PET-MAD-S 1.6+D3(BJ) (machine-learned potential) gives Al3 As2 P1 (P3m1) (remark: without LO-TO splitting) a highest zone-center phonon of 437 cm⁻¹.